Calculated properties

Cu2ZnGeTe4 in Ama2 by SevenNet-l3i5 (machine-learned potential) → E_form -0.2 eV per atom
Sc2GeTe4 in Fd-3m, #227 by GAM (remark: without LO-TO splitting) → highest optical phonon frequency at Γ 212 cm⁻¹
VFe2Pt2 in C2/m, #12, -2% uniaxial strain parallel to [010] by PBEsol (remark: doubtful) → maximum first-shell bond length around iron 2.726 Å, average lateral strain 0.827 %
In2Ga2S5Se in C2, #5 by HSE06 (remark: doubtful: the cell isn't fully relaxed) → calculated bandgap energy 1.0 eV